Crystal  System  Method  Remark  Result
GaN (wurtzite), Sc content 33.3% of cation sites  film orientation (0001), +1% biaxial strain, single quasi-random Ga32Sc16N48 supercell, lowest unconstrained path located for switching 48 formula units  r2SCAN  not checked against measurements  barrier height for polarization switching 76.2 meV per formula unit
Ga0.75Sc0.25N (wurtzite), La content 8.33% of cation sites  stress-free, single Ga32Sc12La4N48 special quasirandom structure, lowest-barrier path found without constraints for polarization reversal in 48 formula units  LDA  not checked against measurements  barrier height for polarization switching 74.0 meV per formula unit
w-AlN  stress-free, uniform polarization reversal through the layered hexagonal structure  RPA@r2SCAN on r2SCAN+rVV10 geometries  not checked against measurements  barrier height for polarization switching 243.0 meV per formula unit
polar orthorhombic (Pca21) Hf0.5Zr0.5O2 with Ge on 6.25% of the cation sites  film orientation (001), biaxial strain +2%, one Hf15Zr15Ge2O64 SQS, switching path: uniform, polar ↔ spacer layer swap  r2SCAN+rVV10  not checked against measurements; the path passes a structure below both polar states  barrier height for polarization switching 2.1 meV per formula unit
polar orthorhombic (Pca21) ZrO2 with Co on 6.25% of the cation sites and compensating vacancies on 3.12% of the O sites  stress-free, one quasi-random Zr30Co2O62 cell, lowest unconstrained path found for polarization reversal in 32 formula units  PBEsol  not checked against measurements; its saddle is one of uniform reversal  barrier height for polarization switching 19.7 meV per formula unit
Pca2_1 Hf0.5Zr0.5O2:Sn with 6.25% Sn on the cation sublattice and 1.56% uncompensated O vacancies on the O sublattice  zero stress, one Hf15Zr15Sn2O63 SQS supercell, coherent switching path through the t-phase  PBEsol  not checked against measurements  barrier height for polarization switching 54.6 meV per formula unit; energy offset of the reversed-polarization state from the starting state, without dopant migration 28.5 meV per formula unit; spontaneous polarization P_s (half the switched charge along c) 49.0 μC cm⁻²
Al0.67Sc0.33N (wurtzite), Gd content 8.33% of cation sites  stress-free, single Al28Sc16Gd4N48 special quasirandom structure, lowest-barrier path found without constraints for polarization reversal in 48 formula units  PBEsol  not checked against measurements  barrier height for polarization switching 56.9 meV per formula unit
Gd,Ge-codoped polar orthorhombic (Pca2_1) HfO2 with Gd on 12.5% and Ge on 6.25% of the cation sites and compensating vacancies on 3.12% of the O sites  stress-free, single Hf26Gd4Ge2O62 special quasirandom structure, lowest-barrier path found without constraints for polarization reversal in 32 formula units  HSE06 on r2SCAN+rVV10 geometries  not checked against measurements  barrier height for polarization switching 123.5 meV per formula unit
Ga,Sc-codoped polar orthorhombic (Pca2_1) Hf0.5Zr0.5O2 with Ga on 6.25% and Sc on 6.25% of the cation sites and compensating vacancies on 3.12% of the O sites  stress-free, single Hf14Zr14Ga2Sc2O62 special quasirandom structure, lowest-barrier path found without constraints for polarization reversal in 32 formula units  r2SCAN  not checked against measurements; a more distorted form of the stress-free polar phase is lower  barrier height for polarization switching 31.8 meV per formula unit
polar orthorhombic (Pca21) Hf0.5Zr0.5O2 with In on 3.12% of the cation sites and Ta on 3.12% of the cation sites  stress-free, one quasi-random Hf15Zr15InTaO64 cell, lowest unconstrained path found for polarization reversal in 32 formula units  LDA  not checked against measurements  barrier height for polarization switching 49.2 meV per formula unit
gadolinium-doped Hf0.5Zr0.5O2 in the polar Pca2_1 phase, Gd on 6.25% of cation sites with compensating V_O on 1.56% of O sites  -3% biaxially strained (111) film, disorder represented by a single Hf15Zr15Gd2O63 SQS, concerted polarization flip via Pbcm as the oxygens pass between cations from one side of their plane to the other  LDA  not checked against measurements  barrier height for polarization switching 108.0 meV per formula unit; energy offset of the reversed-polarization state from the starting state, without dopant migration 10.8 meV per formula unit; spontaneous polarization P_s (half the switched charge along c) 62.5 μC cm⁻²
GaN (wurtzite), In content 33.3% of cation sites  stress-free, one Ga32In16N48 SQS, homogeneous ferroelectric reversal along the path through the layered-hexagonal nonpolar reference  r2SCAN  not checked against measurements  barrier height for polarization switching 425.4 meV per formula unit; energy offset of the reversed-polarization state from the starting state, without dopant migration 0.2 meV per formula unit; spontaneous polarization P_s (half the switched charge along c) 123.3 μC cm⁻²
AlN (wurtzite), Sc content 25% of cation sites  film orientation (0001), biaxial strain 0%, one Al36Sc12N48 SQS, switching path: uniform, via layered hexagonal  r2SCAN  not checked against measurements  barrier height for polarization switching 291.5 meV per formula unit; energy offset of the reversed-polarization state from the starting state, without dopant migration 4.0 meV per formula unit
polar orthorhombic (Pca21) Hf0.5Zr0.5O2 with La on 12.5% of the cation sites and Ta on 12.5% of the cation sites  stress-free, one quasi-random Hf12Zr12La4Ta4O64 cell, lowest unconstrained path found for polarization reversal in 32 formula units  HSE06 on r2SCAN+rVV10 geometries  not checked against measurements; the polar phase is strongly distorted  barrier height for polarization switching 4.4 meV per formula unit
AlN (wurtzite), Sc content 41.7% of cation sites  film orientation (0001), biaxial strain -1%, one Al28Sc20N48 SQS, switching path: uniform, via layered hexagonal  HSE06 on r2SCAN+rVV10 geometries  not checked against measurements  barrier height for polarization switching 234.5 meV per formula unit
polar Pca2₁ ZrO2 with cation-site fractions of 3.12% Gd and 3.12% Ta  0 GPa, one Zr30GdTaO64 quasirandom supercell, spatially uniform +P to −P switching, cross-plane oxygen motion through Pbcm  HSE06 on r2SCAN+rVV10 geometries  not checked against measurements  barrier height for polarization switching 162.6 meV per formula unit
polar orthorhombic (Pca21) Hf0.5Zr0.5O2 with Cd on 3.12% of the cation sites and compensating vacancies on 1.56% of the O sites  stress-free, one quasi-random Zr16Hf15CdO63 cell, uniform polarization reversal through the tetragonal structure  HSE06 on r2SCAN+rVV10 geometries  not checked against measurements  barrier height for polarization switching 46.9 meV per formula unit
polar orthorhombic (Pca21) ZrO2 with Ge on 6.25% of the cation sites  (001) film at -3% biaxial strain, one quasi-random Zr30Ge2O64 cell, uniform polarization reversal with the polar and spacer layers swapping roles  LDA  not checked against measurements  barrier height for polarization switching 18.8 meV per formula unit; energy offset of the reversed-polarization state from the starting state, without dopant migration 0.0 meV per formula unit; spontaneous polarization P_s (half the switched charge along c) 57.0 μC cm⁻²
polar Pca2₁ HfO2 with cation-site fractions of 3.12% Gd and 3.12% Ta  zero stress, one Hf30GdTaO64 SQS supercell, coherent switching path through the t-phase  r2SCAN  not checked against measurements  barrier height for polarization switching 76.5 meV per formula unit; energy offset of the reversed-polarization state from the starting state, without dopant migration -2.1 meV per formula unit; spontaneous polarization P_s (half the switched charge along c) 51.6 μC cm⁻²
wurtzite-type ZnO with magnesium on 25% of the cation sites, filling adjoining basal planes sequentially  Zn36Mg12O48 cell at zero stress, most favorable ferroelectric switching path found without constraints in 48 formula units  HSE06 on r2SCAN+rVV10 geometries  not checked against measurements  barrier height for polarization switching 53.3 meV per formula unit
GaN (wurtzite), Lu content 4.17% of cation sites  stress-free, single Ga46Lu2N48 special quasirandom structure, lowest-barrier path found without constraints for polarization reversal in 48 formula units  HSE06 on r2SCAN+rVV10 geometries  not checked against measurements  barrier height for polarization switching 104.8 meV per formula unit
gadolinium-doped ZrO2 in the polar Pca2_1 phase, Gd on 6.25% of cation sites with compensating V_O on 1.56% of O sites  film orientation (111), +2% biaxial strain, single quasi-random Zr30Gd2O63 supercell, lowest unconstrained path located for switching 32 formula units  r2SCAN  not checked against measurements  barrier height for polarization switching 1.7 meV per formula unit
wurtzite AlN with 16.7% Ca and 16.7% Ti on the cation sublattice  stress-free, single Al32Ca8Ti8N48 special quasirandom structure, lowest-barrier path found without constraints for polarization reversal in 48 formula units  r2SCAN+rVV10  not checked against measurements  barrier height for polarization switching 61.0 meV per formula unit
polar orthorhombic (Pca21) HfO2 with Ti on 6.25% of the cation sites  0% biaxially strained (111) film, disorder represented by a single Hf30Ti2O64 SQS, concerted polarization flip via Pbcm as the oxygens pass between cations from one side of their plane to the other  PBEsol  not checked against measurements  barrier height for polarization switching 156.1 meV per formula unit; energy offset of the reversed-polarization state from the starting state, without dopant migration 0.1 meV per formula unit; spontaneous polarization P_s (half the switched charge along c) 68.3 μC cm⁻²
wurtzite GaN with B on 8.33% of the cation sites  (0001) film at 0% biaxial strain, one quasi-random Ga44B4N48 cell, lowest unconstrained path found for polarization reversal in 48 formula units  PBEsol  not checked against measurements  barrier height for polarization switching 110.6 meV per formula unit
Pca2_1 Hf0.5Zr0.5O2:Ge with 6.25% Ge on the cation sublattice and 1.56% uncompensated O vacancies on the O sublattice  0 GPa, one Hf15Zr15Ge2O63 quasirandom supercell, spatially uniform +P to −P switching, cross-plane oxygen motion through Pbcm  r2SCAN  not checked against measurements  barrier height for polarization switching 158.4 meV per formula unit; energy offset of the reversed-polarization state from the starting state, without dopant migration 6.0 meV per formula unit; spontaneous polarization P_s (half the switched charge along c) 74.1 μC cm⁻²
wz-AlN with Y on 8.33% of all cation sites, ordered into alternate cation layers along c  unstressed, Al44Y4N48 simulation cell, collective (uniform) polarization switching through a layered hexagonal intermediate structure  HSE06 on r2SCAN+rVV10 geometries  not checked against measurements  barrier height for polarization switching 247.4 meV per formula unit
scandium-doped Hf0.5Zr0.5O2 in the polar Pca2_1 phase, Sc on 6.25% of cation sites with compensating V_O on 1.56% of O sites  -1% biaxially strained (001) film, disorder represented by a single Hf15Zr15Sc2O63 SQS, concerted polarization flip via Pbcm as the oxygens pass between cations from one side of their plane to the other  r2SCAN  not checked against measurements  barrier height for polarization switching 157.4 meV per formula unit; energy offset of the reversed-polarization state from the starting state, without dopant migration 2.5 meV per formula unit; spontaneous polarization P_s (half the switched charge along c) 67.1 μC cm⁻²
polar orthorhombic (Pca21) Hf0.5Zr0.5O2 with Ce on 6.25% of the cation sites  film orientation (111), +1% biaxial strain, single quasi-random Hf15Zr15Ce2O64 supercell, lowest unconstrained path located for switching 32 formula units  PBEsol  not checked against measurements; its saddle is one of uniform reversal  barrier height for polarization switching 41.1 meV per formula unit
polar orthorhombic (Pca21) Hf0.5Zr0.5O2 with Al on 6.25% of the cation sites and compensating vacancies on 1.56% of the O sites  (001) film at -2% biaxial strain, one quasi-random Hf15Zr15Al2O63 cell, uniform polarization reversal with oxygen crossing the cation planes, through Pbcm  PBEsol  not checked against measurements  barrier height for polarization switching 121.7 meV per formula unit; energy offset of the reversed-polarization state from the starting state, without dopant migration 12.7 meV per formula unit; spontaneous polarization P_s (half the switched charge along c) 70.2 μC cm⁻²
Al0.75Sc0.25N (wurtzite), Gd content 4.17% of cation sites  stress-free, single Al34Sc12Gd2N48 special quasirandom structure, lowest-barrier path found without constraints for polarization reversal in 48 formula units  LDA  not checked against measurements  barrier height for polarization switching 71.0 meV per formula unit
ZnO (wurtzite), Mg content 16.7% of cation sites  film orientation (0001), biaxial strain +2%, one Zn40Mg8O48 SQS, switching path: uniform, via layered hexagonal  LDA  not checked against measurements  barrier height for polarization switching 137.6 meV per formula unit; energy offset of the reversed-polarization state from the starting state, without dopant migration -0.1 meV per formula unit